At the PBEsol on r²SCAN+rVV10 geometries level, an unsupported 8-cation-layer (011) slab cleaved from ferroelectric o-ZrO2 (Pca21) (polar axis [001], positive face: F⁻ added, negative face: O → F, 1 each per 38 Å²) (remark: not checked against measurements; the bare film is only metastable) shows an energy change from the bare film (per pair of charges put on the faces, taking up HF and giving off H2O, negative if favorable) of -3.434 eV.